Simulation summary

Calculations on a Ti3Ta/a-HfSiO4 gate stack with r2SCAN (remark: a learned potential made the glass) yield a work function of the separated electrode of 3.55 eV and an unrelaxed interfacial separation energy per unit area of 3.18 J m-2. Calculations on a Be3Ti/a-Al2O3 gate stack with r2SCAN (remark: a learned potential made the glass) yield a work function of the separated electrode of 3.75 eV and an unrelaxed interfacial separation energy per unit area of 3.01 J m-2. With r²SCAN+rVV10, we obtain for a film of hexagonal indium nitride (11-20) on hexagonal molybdenum disulfide (0001) an ideal work of separation of 0.472 J m-2, a shortest distance across the interface of 2.87 Å and an interface dipole of 0.276 eV. With r2SCAN, we obtain for germanium(001) covered by diplatinum silicide an interfacial energy γ of 0.573 J m-2. With r²SCAN+rVV10 with HSE06 band edges, we obtain for the orthorhombic silicon diselenide (010)/cubic barium stannate (110) heterojunction, coincidence cell 3 a VBO (SiSe2 relative to BaSnO3) of 1.34 eV and a CBO (SiSe2 relative to BaSnO3) of 1.41 eV. With r²SCAN+rVV10, we obtain for Fm-3m Th(111) on Fddd TiSi2(001) an ideal work of separation of 2.92 J m-2, a shortest distance across the interface of 2.80 Å and a contact potential difference of -0.0243 eV. Calculations on the cubic antiperovskite Na3OCl(110)/trigonal silicon nitride (10-10) heterojunction with r²SCAN+rVV10 with HSE06 band edges yield a VBO (Na3OCl relative to Si3N4) of -0.179 eV and a CBO (Na3OCl relative to Si3N4) of -2.66 eV. With r²SCAN+rVV10, we obtain for a film of cubic titanium nitride (100) on NaCl-type thulium nitride (100) (remark: this method failed a lab check: work of separation) an ideal work of separation of 0.954 J m-2. With r²SCAN+rVV10 with HSE06 band edges, we obtain for the rhombohedral alumina(0001)/rhombohedral gallium oxide (0001) heterojunction a VBO (Al2O3 relative to Ga2O3) of -0.0660 eV and a CBO (Al2O3 relative to Ga2O3) of 3.50 eV. Experimentally, the interface of Ga2O3 with Al2O3 has a conduction band offset of 1.5 eV (Al2O3's edge is the higher, film, Al2O3 by plasma-enhanced ALD). Experimentally, the interface of Ga2O3 with Al2O3 (γ) has a valence band offset of 0.74 eV (Ga2O3's edge is the higher, film, γ-Al2O3 on β-Ga2O3, XPS). With r²SCAN+rVV10 with HSE06 band edges, we obtain for tetragonal Sr2Nb5O9(001) on a tetragonal CZTSe(100) substrate (remark: this method failed a lab check: a barrier's change between two metals on one substrate) a φBn of 0.253 eV and a φBp of 0.510 eV. With r²SCAN+rVV10 with HSE06 band edges, we obtain for Cd(0001) on MgF2(110) (rutile structure) a φBn of 2.19 eV. With r²SCAN+rVV10 with HSE06 band edges, we obtain for tetragonal Ba2Nb5O9(001) on a chalcopyrite-type CuPN2(101) substrate (remark: this method failed a lab check: a barrier's change between two metals on one substrate) a φBn of 2.12 eV and a φBp of 1.17 eV.